Compound & Symmetry & Functional & Electronic density of states near the Fermi level (within about 0.2 eV) [states/eV per atom] \\
\hline
Zn$_2$Mo$_2$C & P6$_3$/mmc & DFT (PBEsol) & 0.782 \\